Calculated properties

Q: What does PBE give for Ti$_{4}$Al$_{2}$CN (P$\bar{3}$m1)?
A: The mean density of states in a window of roughly ±0.4 eV centred on E$_{F}$ is 0.440 states/eV per atom.